{"compound": "SiOₓ glass (x = 1.75, simulated as Si40O70)", "system": "reaction Si-Si + NH3 → Si-NH2 + H-Si of one molecule with one Si-Si bond, product, at a typical 2.35 Å Si–Si bond, attacked Si bonded to 3 O and 1 Si, leaving Si to 3 O and 1 Si at 102°, 103° and 132° to the bond", "method": "r2SCAN+rVV10", "remark": "the glass is a bond-switching model; other bonds change too", "Bader charge on the attacked Si atom [e]": 3.22, "QTAIM charge of the leaving Si atom [e]": 3.15, "net atomic charge of the molecule's N from Bader analysis [e]": -1.67, "Bader charge on the transferred H atom [e]": -0.68}
{"compound": "HfB2 (hafnium boride)", "space_group": "P6/mmm", "system": "C trapped at a vacancy of Hf, C neighboring 3 B, matrix B moved off the regular sites, counting the energy to form the vacancy, diamond as C source, removed Hf sent to its elemental reservoir", "method": "r2SCAN+rVV10 on rescaled r2SCAN geometries", "remark": "not checked against measurements", "solution energy E_sol excluding zero-point energy [eV]": 8.91}
{"compound": "yttrium and vanadium co-doped ZrO2, antipolar orthorhombic phase (Pbca), at 6.25% and 6.25% of cation sites, respectively", "system": "relaxed lattice parameters and positions (zero stress), one Zr28Y2V2O64 SQS, no configurational averaging", "method": "r2SCAN+rVV10", "effective coordination number (ECN) of O": 3.3, "d_mean(O), bond length [angstrom]": 2.126}
{"compound": "a free-standing (-101) film of 8 cation layers cut from monoclinic (P21/c) HfO2", "system": "with 3 H2O taken up on each face per 35 Å² cell", "method": "r2SCAN+rVV10", "remark": "not checked against measurements; sensitive to the arrangement of H; the k-mesh can miss a band edge", "χ (bulk CBM, two-surface average) [eV]": 1.75}
{"compound": "the reaction CN* → C* + N* on Sc/Si-terminated ScSi(010) (axes c < a < b)", "method": "harmonic transition-state theory on r2SCAN+rVV10//rev-vdW-DF2", "remark": "the same calculation in rev-vdW-DF2 missed its lab check on barriers", "decadic logarithm of the forward rate coefficient in s⁻¹ at 200 °C": -9.2, "decadic logarithm of the forward rate coefficient in s⁻¹ at 300 °C": -5.5, "decadic logarithm of the forward rate coefficient in s⁻¹ at 400 °C": -2.9}
{"compound": "c-In2O3", "system": "carbon–titanium complex (C_O–Ti_In), charge +2, spin 1/2, on the In site with 6 O at a mean 2.19 Å, about C1 symmetry, nucleus: O with 1 C at 1.37 Å and 1 Ti at 2.00 Å, 1.37 Å from the atom with the most spin", "method": "r2SCAN on HSE06 geometries", "¹⁷O quadrupolar coupling constant C_Q [MHz]": -5.64, "net spin within the atom's Voronoi cell [electrons]": 0.171}
{"compound": "W on Zn's site near the interface of amorphous HfO2 on amorphous InGaZn4O7", "system": "0.3 Å into the amorphous HfO2 from interface 1", "method": "HSE06", "remark": "one site in one model; one charge is only metastable; includes a wider rearrangement of the stack; this method missed its lab check", "Fermi level above the amorphous InGaZn4O7 VBM at which charge states +4 and +3 have equal formation energy [eV]": 3.00, "Fermi level above the amorphous InGaZn4O7 VBM at which charge states +3 and +2 have equal formation energy [eV]": 3.61}
{"compound": "amorphous In-Ga-Zn oxide (In:Ga:Zn = 3:1:1)", "system": "In atom (bonded to 4 O and 1 H; to 5 O without the defect; 1.88 Å from the defect) at interstitial H (charge -1; as H on metal; nearest metals Ga at 1.8 Å, In at 1.9 Å, Zn at 3.0 Å, In at 3.4 Å and In at 3.4 Å)", "method": "LAK on r2SCAN geometries", "remark": "such values missed their lab check, which had only other elements; a learned potential made the glass; usually not the lowest form at this charge; the sign means little, as η is near 1", "quadrupole coupling constant C_Q of ¹¹⁵In [MHz]": -209}
{"compound": "MoN", "space_group": "Pnma", "system": "Au migration by the vacancy mechanism, on Mo's site, paired with a vacancy of Mo, axes b < c < a", "method": "RPBE on r2SCAN geometries", "remark": "not checked against measurements; the perfect host can distort, which makes this less sure; a structure wasn't relaxed in its final electronic state", "vacancy–solute binding energy, positive for attraction [eV]": 1.19}
{"compound": "sapphire (Al2O3)", "system": "silicon–oxygen complex (Si_Al–O_i), q = +1, point group C1", "method": "r²SCAN", "average distance between the defect Si atom and 2 neighboring O atoms [angstrom]": 1.680, "O-O bond distance at the defect site [angstrom]": 1.412, "total spin magnetic moment [μB]": 0}
{"compound": "hydroxylated (001) surface of anatase TiO2 with 4.7 terminal OH groups per nm²", "system": "C atom (bonded to H, O and C) of intact adsorbed MeCHO, areal coverage of 0.78 per square nanometer", "method": "PBEsol ΔSCF on r2SCAN+rVV10 geometries", "remark": "the real surface's full reconstruction is left out; at best metastable, as a reacted form is lower; less sure, as electrons probably drifted into a level that the hole pulls down", "C 1s binding energy (referenced to the vacuum level of the adsorbate-free surface, calibrated to one measured line) [eV]": 293.21}
{"compound": "clean β-Ga2O3(010)", "system": "ordered monolayer of the sulfonic acid C12H26O3S (R-SO3H → RSO3* + H*, R = dodecyl, H* on a surface anion), grafting density 2.91 molecules/nm², 2 per simulation cell", "method": "r2SCAN+rVV10 on rev-vdW-DF2 geometries", "remark": "not checked against measurements; the uncoated surface has a lower, rebuilt form", "grafting energy per molecule from the vapour onto the ungrafted surface (favourable when negative) [eV]": -4.13}
{"compound": "fluorinated (-111) surface of monoclinic HfO2 with 18.3 F atoms per nm²", "system": "top Hf atom (originally bonded to 6 F; already out on the surface, 6.3 Å from its lattice site) carrying 1 NMe3, reconstructed surface, 1.31 nm² cell", "method": "r2SCAN+rVV10", "remark": "the surface has many rebuilt forms, and lower ones may exist; the surface is metastable, as it has a lower form", "atomic charge of Hf from Bader analysis [e]": 2.84, "total net charge on the ligands (Bader) [e]": 0.17, "distance the Hf atom is displaced outwards [angstrom]": -0.12, "minimum Hf-surface bond length [angstrom]": 2.06, "number of bonds anchoring the hafnium atom to the surface that remain": 3}
{"compound": "unpassivated (0001) face of hexagonal La2O3", "system": "ordered monolayer of the alcohol C4H10O (R-OH → RO* + H*, R = butyl, H* on a surface anion), grafting density 2.99 molecules/nm², 2 per simulation cell", "method": "optB88-vdW on rev-vdW-DF2 geometries", "remark": "this kind of calculation missed its lab check; such changes were mostly too negative; includes a rearrangement of the surface", "work function shift ΔΦ on coating (vacuum-level step, excluding band bending) [eV]": -1.08}
{"compound": "reaction Ru(acac)2(CO)2* + H* → Ru(acac)(CO)2* + Hacac* on Ru(0001)", "system": "Hacac: acetylacetone (enol), acac: acetylacetonate", "method": "harmonic transition-state theory on r2SCAN+rVV10//rev-vdW-DF2", "remark": "the same calculation in rev-vdW-DF2 missed its lab check on barriers; a ligand is bound by another atom than usual; a lower path, on which other bonds change too, may exist; an H atom lies under the surface at this top, so a lower path may exist; only an estimate, as no saddle converged", "log₁₀(k_−1/s⁻¹), reverse step, per site with θ = 1 for each reacting adsorbate, T = 300 °C": -4.3}
{"compound": "gas-phase dissociation YCl3(OMe2) → YCl2(OMe2) + Cl", "method": "CCSD(T)//ωB97X-D3(BJ)", "remark": "not checked against measurements", "ΔE_diss(0 K) [eV]": 5.65}
{"compound": "N2O/bixbyite-Y2O3(111) (clean surface)", "system": "not dissociated, surface concentration 0.52E14 cm-2", "method": "r2SCAN+rVV10", "distortion energy of the surface on adsorption [eV]": 0.03, "molecular deformation energy on adsorption [eV]": 0.02, "interaction term of the adsorption energy, with adsorbate and surface in their deformed geometries [eV]": -0.59, "dispersion component of the adsorption energy from the nonlocal correlation functional [eV]": -0.15, "ΔE_ZPE on adsorption [eV]": 0.02, "ω_max of the adsorbate (harmonic) [cm^-1]": 2361}
{"compound": "Al(CH3)2 adsorbed on Al-terminated RuAl(100) precovered with 1.9 tmm per nm²", "system": "1.07 nm² cell, tmm: trimethylenemethane", "method": "optB88-vdW//rev-vdW-DF2", "remark": "the same calculation in rev-vdW-DF2 missed its lab check on clean surfaces", "formation energy with Al(s), CH4(g) and H2(g) as reference states [eV]": 0.58, "ΔE_ads relative to the clean surface (positive = weaker adsorption) [eV]": -0.12}
{"compound": "TiB2 (titanium boride)", "space_group": "P6/mmm", "system": "dissolved Au, element-rich limits at μ_i = μ_i(pure element) or where a vacancy formation energy reaches zero, other compounds neglected", "method": "PBEsol on r2SCAN geometries", "remark": "the same calculation in r2SCAN missed its lab check; may not be converged with the cell's size; this route is in doubt", "equilibrium activation energy Q for diffusion via Ti vacancies in the Ti-rich limit, measured from its lowest-energy site [eV]": 12.82, "activation energy for Ti-vacancy-mediated diffusion at equilibrium under B-rich conditions, referenced to the most stable site [eV]": 7.08}
{"compound": "monoclinic ZrO2", "space_group": "P21/c", "system": "Mg on Zr's site, net spin 0 μB at charge 0 and 1 μB at charge -1", "method": "HSE06", "remark": "one charge is never the lowest (negative U); from an extrapolated curve; such values missed their lab check", "ΔE_rel at q = 0, initial geometry q = -1 [eV]": 2.81, "ΔE_rel at q = -1, initial geometry q = 0 [eV]": 4.09}
{"compound": "tetragonal (P42/nmc) HfO2 with Y on 12.5% of the cation sites and compensating vacancies on 3.12% of the O sites", "system": "clamped to the polar phase's (001) plane at -2% biaxial strain, in its own lowest orientation, one quasi-random Hf28Y4O62 cell", "method": "r²SCAN", "remark": "the same calculation in r2SCAN+rVV10 missed its lab check; the tetragonal cell is distorted, and is tetragonal only on average", "total energy relative to the ferroelectric orthorhombic (Pca2_1) film [meV per formula unit]": -7.2}
{"compound": "uncharged 180° domain wall in SnS-type GeS monolayer", "system": "at +4% strain along the armchair axis with the other axis held, started on a row with an upper metal, two walls per 10 cells", "method": "r2SCAN+rVV10", "remark": "not checked against measurements; the wall may be at a saddle, and functionals differ widely", "σ_DW (negative if stripe domains are more stable) [meV/Å]": 246.31, "domain-wall width estimated from the steepest between-row gradient [angstrom]": 4.2, "maximum polar displacement within a domain as a fraction of the single-domain value": 1.09}
{"compound": "the aqueous oxidation of the Si-H bond of Si(SiH3)3-H (a cluster model of silicon) by H2O2", "system": "2 further explicit waters, etchant at 1 mol/L, multistep oxidation", "method": "DLPNO-CCSD(T)/CBS//B3LYP-D4 plus ωB97M-V/SMD solvation", "remark": "this method missed its lab check", "relative Gibbs energy of the pre-reactive complex (25 °C, separated reactants as zero) [kJ mol⁻¹]": 28.7, "free energy of the Si–O bond-forming transition state TS1 relative to the isolated reactants at 25 °C [kJ mol⁻¹]": 135.8, "Gibbs free energy change for forming the intermediate adduct from the separated reactants at 25 °C [kJ mol⁻¹]": 128.7, "TS2 free energy at 25 °C referenced to infinitely separated reactants (H-O bond making, Si-H and O-O bond breaking) [kJ mol⁻¹]": 144.5, "ΔG_PC relative to isolated reactants (T = 25 °C) [kJ mol⁻¹]": -388.6}
{"compound": "an adatom of Pd on free-standing monolayer 1T-ZrS2", "method": "dielectric-dependent range-separated hybrid r2SCAN", "remark": "such values missed their lab check", "E(1+/0) - E_VBM [eV]": 0.63, "E_CBM - E(1+/0) [eV]": 2.23, "Fermi-level position of the +1/0 charge-state transition, with the vacuum level as zero [eV]": -6.88}
{"compound": "amorphous In-Ga-Zn-O (In:Ga:Zn = 1:4:1)", "system": "In atom (neighbours O at 2.12, 2.13, 2.16 and 2.27 Å; H at 1.77 Å; nearest metal Ga at 3.17 Å; 1.77 Å from the defect) at an O vacancy holding two H (charge 0; as two H on metals; the missing O was bonded to 1 In, 1 Ga and 1 Zn; nearest metals Ga at 1.7 Å, Zn at 2.1 Å, In at 2.3 Å, Ga at 3.3 Å and Ga at 3.7 Å)", "method": "r²SCAN", "remark": "not checked against measurements; a learned potential made the glass; with the core hole its sign may differ", "initial-state indium 1s core-electron binding energy minus its mean value in the film without defects [eV]": 0.24, "initial-state In 1s core-level binding energy shift relative to the same atom in the defect-free structure [eV]": 0.23}
{"compound": "rutile SnO2", "system": "sulfur replacing oxygen (S_O), spin-polarized, total moment 1 μB at charge state +5 and 0 μB at charge state +4", "method": "r2SCAN + one-dimensional multiphonon theory with HSE06 coupling", "remark": "one charge is never the lowest (negative U); the same atoms are lower as another defect; it has rearranged away from the named sites; an unsure charge correction; one charge would lose its carrier to a band; from an extrapolated curve; such values missed their lab check badly, and real capture can be far faster", "σ_n (direct multiphonon, 300 K, q = +5) [cm²]": 1.7e-14}
{"compound": "BP (F-43m) with Si on 3.12% of the P sites (1.3×10²¹ cm⁻³)", "system": "periodic array of neutral dopants, at the undoped r2SCAN lattice", "method": "r²SCAN", "remark": "not checked against measurements", "⟨Δa/a⟩ expected on full cell relaxation [%]": 0.070, "dopant-induced linear strain normalized to dopant density [Å3]": 0.52, "computed energy gap change attributable purely to doping-induced lattice strain [eV]": 0.003}
{"compound": "surface reaction HCHO(ads) → HCO(ads) + H(ads) on Ir(111) precovered with 1.9 ethylcyclopentadienyl groups per nm²", "system": "supercell area of 1.61 nm²", "method": "harmonic transition-state theory on rev-vdW-DF2", "remark": "this method missed its lab check on clean surfaces' barriers; the saddle is mainly another motion than the bond's breaking", "decadic logarithm of the forward rate coefficient in s⁻¹ at 200 °C": 12.2, "decadic logarithm of the forward rate coefficient in s⁻¹ at 300 °C": 12.4, "decadic logarithm of the forward rate coefficient in s⁻¹ at 400 °C": 12.4, "log₁₀(k_−1/s⁻¹), reverse step, per site with θ = 1 for each reacting adsorbate, T = 300 °C": 7.0}
{"compound": "[Au(C2H3N3)(H2O)3]³⁺(aq) + C2H3N3(aq) ⇌ [Au(C2H3N3)2(H2O)2]³⁺(aq) + H2O", "system": "ligand, in any protonation state: 1,2,4-triazole", "method": "ωB97M-V/C-PCM//B3LYP-D4 with no outer waters", "remark": "the same calculation in ωB97M-V/SMD missed its lab check", "log10 of the stability constant at 25 °C": 18.6}
{"compound": "amorphous Ga-Zn oxide (Ga:Zn = 2:1)", "system": "Ga atom (bonded to 4 O at 1.79 to 1.88 Å) (the higher in coupling of 2 such), defect-free, quenched sample 4", "method": "r2SCAN with semicore states", "remark": "such values missed their lab check; a learned potential made the glass", "C_Q (e²qQ/h) of ⁷¹Ga [MHz]": -16.5}
{"compound": "reaction Cu(Me-amd)* → Cu(CH3NC(CH3)NCH2)* + H* on Al-terminated θ-CuAl2(001) precovered with 2.2 Me-amd per nm²", "system": "1.83 nm² cell, Me-amd: N,N'-dimethylacetamidinate", "method": "RPBE//rev-vdW-DF2", "remark": "the surface itself rearranges; it may split as it lands; the layer has a lower arrangement that the search missed; the layer rearranges into a higher form than its reference, and a lower one may exist", "intrinsic activation energy of the surface step, from the adsorbed reactant [eV]": 1.55}
{"compound": "gas-phase dissociative ionization e⁻ + CrO2(OH)(OiPr) → CrO2(OH) + OiPr⁺ (rearranged) + 2 e⁻", "method": "ωB97M-V//ωB97X-D3(BJ)", "remark": "not checked against measurements; the double hybrid and the other functionals disagree", "reaction threshold energy from thermochemistry at 0 K [eV]": 8.44}